DFT results

- Ba<sub>2</sub>AuBi<sub>6</sub> (space group Fm-3m): DFT (r2SCAN) net magnetization 0.00 Bohr magnetons per atom
- CaPbFe<sub>2</sub>O<sub>6</sub> (space group R32): r2SCAN+rVV10 net magnetization 0.00 Bohr magnetons per atom
- delafossite CuGaO<sub>2</sub> (space group R-3m): r2SCAN+rVV10 net magnetization 0.00 Bohr magnetons per atom
- MgAl<sub>2</sub>Se<sub>4</sub> (space group R-3m): DFT (r2SCAN) net magnetization 0.00 Bohr magnetons per atom
- U<sub>2</sub>O<sub>2</sub>S (space group P-3m1): DFT (r2SCAN) net magnetization 0.00 Bohr magnetons per atom
- Cs<sub>2</sub>Mn<sub>5</sub>O<sub>9</sub> (space group P-3m1): DFT-PBEsol net magnetization 0.00 Bohr magnetons per atom
- EuIr2 (space group Fd-3m): DFT-PBE net magnetization 2.08 Bohr magnetons per atom
- SbSI (space group Pmmn): r2SCAN+D4 net magnetization 0.00 Bohr magnetons per atom